Computed values

Calculations on a Mg<sub>2</sub>Cd<sub>2</sub>HgTe<sub>5</sub>(100) slab (Imm2) (thickness t = 9.2 Å) with r²SCAN yield a surface energy of 0.3 J/m2.
With PBEsol, we obtain for the (110) surface of Sr3Mg2Au3Sn (Amm2) (8.2 Å film) a surface energy of 0.8 J/m2.
With r2SCAN+SOC, we obtain for an Y<sub>3</sub>RhGa<sub>3</sub>Sn<sub>2</sub>(10-10) slab (P-62m) (thickness t = 6.2 Å) (remark: doubtful: it includes the strain energy of another functional's geometry) a surface energy of 0.9 J/m2.
With HSE06, we obtain for a CoRhF<sub>6</sub>(11-20) slab (R-3) (thickness t = 5.0 Å) (remark: doubtful: it includes the strain energy of another functional's geometry) a surface energy of 0.5 J/m2.
Calculations on a NaTl<sub>2</sub>AlF<sub>6</sub>(110) slab (Fm-3m) (thickness t = 8.8 Å) with LDA (remark: doubtful: it includes the strain energy of another functional's geometry) yield a surface energy of 0.5 J/m2.
Calculations on a CdGaSbSe(11-20) slab (R3m) (thickness t = 15.1 Å) with HSE06 yield a surface energy of 0.4 J/m2.
Calculations on an Ag<sub>3</sub>In(001) slab (Pmmn) (thickness t = 15.3 Å) with PET-MAD-S 1.6 (machine-learned potential) yield a surface energy of 0.8 J/m2.
Calculations on a RbO<sub>3</sub>(010) slab (P2<sub>1</sub>/c) (thickness t = 8.5 Å) with PBEsol yield a surface energy of 0.1 J/m2.